First-principles data

Task: estimate the r²SCAN+rVV10 result for amorphous B58Ca37Al5 oxynitride with 44% N (remark: a learned potential made the glass).
Answer: average BEC of Al 2.65 e, average BEC of B 1.91 e, average BEC of Ca 2.38 e, average BEC of N -2.11 e and average BEC of O -1.86 e